Formula	Symmetry	Case	Functional	Remark	Result
the aqueous oxidation of the Si-H bond of SiH(SiH3)2-H (a cluster model of silicon) by Cl2	-	3 further explicit waters, etchant at 1 mol/L, one-step oxidation	DLPNO-CCSD(T)/CBS//B3LYP-D4 plus ωB97M-V/SMD solvation	this method missed its lab check	ΔG‡ at 25 °C (maximum rise in G from the reactants or any prior minimum) 54.4 kJ mol⁻¹; log10(k_Eyring/s⁻¹) per bond at 25 °C with 1 mol/L etchant 3.3
RuCp2 adsorbed on bare TiN(100)	-	non-dissociative adsorption, θ = 0.86 nm⁻²	rev-vdW-DF2	the same calculation in r2SCAN+rVV10 missed its lab check	adsorption energy E_ads (negative = exothermic) -0.58 eV
gas-phase dissociative ionization e⁻ + GaMe2(OAc) → GaMe2⁺ + OAc + 2 e⁻	-	-	r2SCAN-D4//ωB97X-D3(BJ)	not checked against measurements	thermodynamic energy threshold E_thr at 0 K 10.68 eV
wurtzite GaN	-	Ga_N defect, charge -1, spin 1/2, about Cs symmetry, nucleus: N with 4 Ga at 1.92 to 1.96 Å, 3.28 Å from the atom with the most spin, mean of 4 alike	r2SCAN on HSE06 geometries	-	¹⁴N nuclear quadrupole coupling constant -0.51 MHz; spin density integrated over the atom's Voronoi cell 0.056 electrons
S substituting for one Rh atom at a depth of 1.8 Å in Rh(100)	-	S displaced from the lattice site after relaxation	r2SCAN+rVV10 on rescaled rev-vdW-DF2 geometries	the same calculation in rev-vdW-DF2 missed its lab check on pure metals; metastable, as the impurity lies over 1 eV lower away from the site	formation energy of substitutional S on the Rh site relative to H2S(g) − H2(g) and Rh(s) 0.06 eV; solute segregation energy (zero at the corresponding site 3.7 Å deep, negative where this site is more stable) -1.20 eV
Ir	No. 225	(111) face	RPBE//rev-vdW-DF2	not checked against measurements	γ_surf 2.02 J/m²
elementary step *CuO → *Cu + *O on Cu(111)	-	-	harmonic transition-state theory on RPBE//rev-vdW-DF2	the saddle has no imaginary mode on a rigid slab	log10 of the rate constant of the forward reaction in s⁻¹ at 200 °C 11.6; log10 of the rate constant of the forward reaction in s⁻¹ at 300 °C 11.7; log10 of the rate constant of the forward reaction in s⁻¹ at 400 °C 11.8; log10 of the reverse reaction rate per site in s⁻¹ at unit coverages and 300 °C 10.7
ion-pair production in the gas phase (e + PtBr4 → PtBr3⁺ + Br⁻ + e)	-	-	CCSD(T)//ωB97X-D3(BJ)	not checked against measurements; a ground state's spin is unsure	thermodynamic energy threshold E_thr at 0 K 7.80 eV
gaseous BiMe	-	name: methylbismuth	r2SCAN-D4//ωB97X-D3(BJ)	-	adiabatic ionization energy 7.59 eV
gas-phase reaction Ta(OMe)5 + SiH4 → TaH(OMe)4 + SiH3(OMe)	-	-	transition-state theory on ωB97M-V//PBE0-D3(BJ)	not checked against measurements; the saddle lies below the separated products	log10(k′/s⁻¹), with k′ the pseudo-first-order rate constant at 100 Pa co-reactant and 200 °C -1.8; log10(k′/s⁻¹), with k′ the pseudo-first-order rate constant at 100 Pa co-reactant and 300 °C -1.2; log10(k′/s⁻¹), with k′ the pseudo-first-order rate constant at 100 Pa co-reactant and 400 °C -0.8
gaseous Hf(OH)⁻	-	triplet, anion of: hydroxohafnium	PBE0-D3(BJ)//ωB97X-D3(BJ)	the singlet is spin-contaminated, so the true gap is probably about twice this; more diffuse functions might bind the anion more; the ion is at best metastable	singlet–triplet splitting ΔEST (singlet minus triplet, no ZPE) 0.10 eV
clean molybdenum (110) surface	-	inhibitor layer of pyrrole (bound by pyrrole → C4H4N* + ½ H2), 1.54 nm² supercell, coverage of 0.7 molecules/nm²	r2SCAN+rVV10	-	covered area fraction (van der Waals spheres) 0.18; maximum gap diameter, d_max 9.2 Å; average adsorbate height above the surface (to the top atom of each molecule) 3.0 Å
MgAu2Ga	P63/mmc	(11-20) top surface, current along [1-100], single crystal with fully diffuse surfaces	r2SCAN + a Boltzmann size-effect model	not checked against measurements; its bulk resistivity comes from a calculation that missed its lab check	electrical resistivity at T = 295 K for a square cross-section interconnect line with 5 nm width 23.0 μΩ-cm; electrical resistivity at T = 295 K for a square cross-section interconnect line with 10 nm width 14.9 μΩ-cm; electrical resistivity at T = 295 K for a square cross-section interconnect line with 20 nm width 10.8 μΩ-cm
hydroxylated m-HfO2(-111) with 2.3 terminal and 2.3 bridging OH groups per nm²	-	band of the Hf-Cl stretch of Cl bonded to Hf (one mode per cell) at the reacting site before the step (O)2HfCl2* + H2O → (O)2HfCl(OH)* + HCl (earlier: HfCl4 binds at O-H and loses Cl as HCl, then the grafted group loses Cl as HCl to another O-H), supercell cross-section 1.3 nm²	r2SCAN+rVV10	not checked against measurements	out-of-plane IR intensity per cell 14 km/mol
gas-phase ion-pair formation e⁻ + AlMe2(SiCl3) → AlMe2⁺ + SiCl3⁻ + e⁻	-	-	PBE0-D3(BJ)//ωB97X-D3(BJ)	not checked against measurements	thermodynamic energy threshold E_thr at 0 K 6.48 eV
adlayer of acac on Si-terminated PtSi(011) (axes b < a < c)	-	1.58 nm² cell, acac: acetylacetonate	r2SCAN+rVV10//rev-vdW-DF2	not checked against measurements	adlayer formation energy per adsorbate at 1.3 nm⁻², from CH4(g), H2O(g) and H2(g) 3.73 eV; adlayer formation energy per adsorbate at 1.9 nm⁻², from CH4(g), H2O(g) and H2(g) 3.73 eV
gas-phase electron-impact dissociative ionization HfCl2Br + e⁻ → Br⁺ + HfCl2 + 2e⁻	-	-	ωB97M-V//ωB97X-D3(BJ)	not checked against measurements	thermodynamic energy threshold E_thr at 0 K 15.98 eV
wurtzite GaN with 16.7% Gd on the cation sublattice	-	(0001) layer under equibiaxial strain of -3%, one Ga40Gd8N48 special quasi-random cell, domain-wall-free polarity inversion through the h-BN-like layered structure	HSE06 on r2SCAN+rVV10 geometries	not checked against measurements	energy barrier for polarization reversal 521.7 meV per formula unit
gas-phase reaction CoCp(CO) + B(OH)(OSiH3)2 → CoH(OB(OSiH3)2)Cp(CO)	-	second reactant: a molecular model of boron's hydroxyl; surface modeled: silica	ωB97X-D3(BJ)	-	Hirshfeld partial charge on Co in the reaction product 0.14 e
isolated MgO(110) slab of 12 cation planes built from the B1 (Fm-3m) phase	-	zero adsorbate coverage	r2SCAN+rVV10	not checked against measurements	effective CN in cation plane 1, numbered from the surface inward and averaged over both faces 3.9; effective CN in cation plane 2, numbered from the surface inward and averaged over both faces 5.9; effective CN in cation plane 3, numbered from the surface inward and averaged over both faces 6.0; effective CN in cation plane 4, numbered from the surface inward and averaged over both faces 6.0; effective CN in cation plane 5, numbered from the surface inward and averaged over both faces 6.0; effective CN in cation plane 6, numbered from the surface inward and averaged over both faces 6.0
gas-phase ion-pair formation e⁻ + SiBr(NMe2) → SiBr⁺ + NMe2⁻ + e⁻	-	-	r2SCAN-D4//ωB97X-D3(BJ)	not checked against measurements	thermodynamic energy threshold E_thr at 0 K 10.78 eV
wurtzite ZnO with 25% Sr on the cation sublattice	-	zero pressure, one Zn36Sr12O48 SQS, single-domain state	r2SCAN+rVV10	this method missed its lab check	d33,f of a substrate-clamped film along the c axis 9.40 pm/V
cyclo-C(CHCH2)CCHCHCH adsorbed on Ru(10-15)	-	-	RPBE//rev-vdW-DF2	the same calculation in rev-vdW-DF2 missed its lab check	ΔE_form (ref. CH4(g) and H2(g)) 7.94 eV
gas-phase reaction AlH2Et → AlH3 + C2H4	-	-	PBE0-D3(BJ)	the same calculation in ωB97M-V missed its lab check; the saddle lies below the separated products	ΔH‡ (298 K), one step 111.4 kJ mol⁻¹; STS − S_reactants at 298 K and 1 bar, single step -22 J/(mol K)
a parallel bilayer of ZrSe2 on GaSe in AbbA BcA stacking	-	sites lettered from the bottom, anions in capitals, strained to a common lattice	HSE06 on r2SCAN+rVV10 geometries	not checked against measurements	calculated Eg 1.11 eV
amorphous 2:1:1 indium-gallium-zinc oxide	-	In atom (with a share of the trapped electrons; neighbours O at 2.11, 2.13 and 2.21 Å; nearest metal In at 2.93 Å; 2.74 Å from the defect) at interstitial H (charge -1; as a hydroxyl; nearest metals Ga at 2.5 Å, Ga at 2.6 Å, In at 2.7 Å, In at 2.7 Å and In at 2.8 Å)	HSE06 on r2SCAN geometries	such values missed their lab check, which had only other elements; a learned potential made the glass; metals trap two of the electrons, and in HSE06 such forms are almost never as stable as charge +1; includes a lasting rearrangement of the glass	quadrupole coupling constant C_Q of ¹¹⁵In -294 MHz; EFG asymmetry parameter η 0.72
Si-I	-	Pt_Si-C_i associate, Q = +1, S = 1/2, point group ~Cs	DFT-HSE06	-	net unpaired spin on all carbon atoms combined 0.56 electrons; net unpaired spin on all platinum atoms combined 0.00 electrons; net unpaired spin on all silicon atoms combined 0.43 electrons
wurtzite GaN with 33.3% In on the cation sublattice	-	(0001) film, equibiaxial strain -3%, one SQS realization, cell contents Ga32In16N48	DFT-r2SCAN	not checked against measurements	kt2 (electromechanical coupling) 0.8 %
(100)-(2×1) Si0.5Ge0.5 with one H on each dimer atom	-	etch step (*Ge)(*Si)SiF2 + HF(g) + H2O(g) → (*Si)SiF3 + *GeH + H2O(g) (HF breaking the Si-Ge back bond, with H2O as the proton's relay; once the site has reacted with 1 HF), starting bonds around one Si of the site, in Å: r(Si–F) = 1.60 and 1.60, r(Si–Si) = 2.35, r(Si–Ge) = 2.38, lateral cell area 1.22 nm²	r2SCAN+rVV10	one random arrangement of the alloy	length of the newly formed Si-F bond in the product 1.58 Å; length of the newly formed Ge-H bond in the product 1.54 Å
non-crystalline SiO2 with 4.1 surface OH groups per square nanometer	-	reaction O-[C3H9Si]* + Ru(EtCp)2 → O-Ru(EtCp)* + [C3H9Si]EtCp (Ru(EtCp)2 = bis(ethylcyclopentadienyl)ruthenium) at a full inhibitor layer of (dimethylamino)trimethylsilane (bound by SiMe3(NMe2) + H* → SiC3H9* + C2H7N; 2.8 per nm²), less one molecule per cell,, simulation cell cross-section 1.45 nm²	HSE06-D3(BJ)//r2SCAN+rVV10	not checked against measurements; one patch of a glass that a learned potential made; the separated products may be too high; the slab has a lower form	overall reaction energy, separated reactants to separated products 3.88 eV
polar orthorhombic (Pca21) HfO2 with Al on 6.25% of the cation sites and compensating vacancies on 1.56% of the O sites	-	epitaxial constraint: polar phase (111), biaxial strain +1%, orientation of lowest energy for this phase, 1 SQS, Hf30Al2O63	r2SCAN+rVV10	-	Q_Bader(Al), mean 2.59 e; Q_Bader(Hf), mean 2.73 e; Q_Bader(O), mean -1.38 e
the gas-phase reaction SbCl2I → SbCl2 + I	-	-	a collision-limit estimate on r2SCAN-D4//PBE0-D3(BJ)	not checked against measurements	upper bound on log10(k∞/s⁻¹) at 200 °C -6.9; upper bound on log10(k∞/s⁻¹) at 300 °C -2.9; upper bound on log10(k∞/s⁻¹) at 400 °C 0.0